Computed values

- MoGa₄ [Immm, no. 71]: PET-OMat-S (machine-learned potential) (remark: without LO-TO splitting) maximum zone-center phonon frequency (no LO-TO splitting) 293 cm⁻¹
- Ga₂AlN₃ [Cc, no. 9]: PBE volume per atom 11.4 Å³/atom
- InSbSeTe2, sheet: r²SCAN conduction band minimum below the vacuum level 4.89 eV
- Mn₂AuIn [P4/mmm, no. 123]: MACE-MPA-0 (machine-learned potential) volume per atom 17.1 Å³/atom